1T-CrTe2 was studied in DFT (r2SCAN), where its N(E) within ~0.2 eV of EF equals 0.452 states/eV per atom, its mean carrier speed at the Fermi energy equals 5.992 10⁵ m/s, its spin polarization around the Fermi energy equals 27.59 % and its largest local magnetic moment (spin contribution) equals 2.888 μB.
Pd3Li2SO8 [R-3m, no. 166] was studied in SevenNet-l3i5 (machine-learned potential), where its V/N equals 12 Å³ per atom.
PbZnSe2 [R-3m, no. 166] was studied in PET-OMAD-S (machine-learned potential), where its formation energy per atom equals -0.5 eV/atom.
rock-salt ZnO [Fm-3m, no. 225] was studied in revPBE, where its energy difference ΔE with respect to the wurtzite phase equals 65.98 meV/atom.
Within DFT (r2SCAN), Hg3Cd2ZnS3Te3 [Cm, no. 8] (under biaxial strain of +0.5% in the (001) plane) is found to have a strain energy Es of 0.384 meV/atom and an average in-plane stress (σxx + σyy)/2 (tensile > 0) of 0.419 GPa.
Within BLYP, 9R Li (+1% [0001] uniaxial strain) is found to have a N(E) within ~0.2 eV of EF of 0.490 states/eV per atom, a mean carrier speed at the Fermi energy of 7.697 10⁵ m/s, a strain energy Es of 0.131 meV/atom and a uniaxial stress (tension positive) of 0.285 GPa.
Li2HOCl [Pnma, no. 62] (under biaxial strain of +2.4% in the (001) plane) was studied in DFT-PBEsol (remark: doubtful), where its hole effective mass (harmonic mean over directions) equals 4.869 m0.
A sheet of BiSBr was studied in MS2, where its electron affinity equals 5.0 eV.